Calculated properties

crystal & system & method & remark & result \\
\hline
clean Ru(0001) & reaction Hf(NMe2)4 → C8H23HfN4* + H* (by C-H scission; Hf(NMe2)4 = tetrakis(dimethylamido)hafnium) at a full inhibitor layer of C6H6 (bound by C6H6 → C6H6*; 2.5 per nm²), 1.57 nm² periodic slab model & rev-vdW-DF2//r2SCAN+rVV10 & not checked against measurements; includes a rearrangement of the surface; the inhibitors move aside, over an unknown barrier & saddle-point energy relative to the isolated reactants 1.07 eV; activation barrier from the adsorbed state 1.77 eV; ΔETS = ETS(with inhibitor) − ETS(without inhibitor), best site on each surface 3.91 eV; reaction energy with the products still adsorbed, referenced to the separated reactants 0.18 eV \\
clean W(110) & reaction [C4H12NSi]* + Hf(NMe2)4 → NMe2* + [C4H12NSi]Hf(NMe2)3* (Hf(NMe2)4 = tetrakis(dimethylamido)hafnium) at a full inhibitor layer of bis(dimethylamino)dimethylsilane (bound by SiMe2(NMe2)2 → SiC4H12N* + C2H6N*; 1.3 per nm²), 1.48 nm² periodic slab model & rev-vdW-DF2//r2SCAN+rVV10 & not checked against measurements; from a constrained structure, not a true saddle & saddle-point energy relative to the isolated reactants 2.53 eV; activation barrier from the adsorbed state 3.17 eV \\